rev-vdW-DF2 gives CH2CH2OH adsorbed on the Ru (0001) facet a nearest surface Ru distance from adsorbate C of 2.18 Å, a nearest surface Ru distance from adsorbate H of 1.97 Å, a nearest surface Ru distance from adsorbate O of 2.21 Å, a largest C-H bond length inside the adsorbate of 1.16 Å, an intramolecular C–C bond length of the adsorbed species of 1.52 Å and a C–O bond length in the adsorbate of 1.46 Å.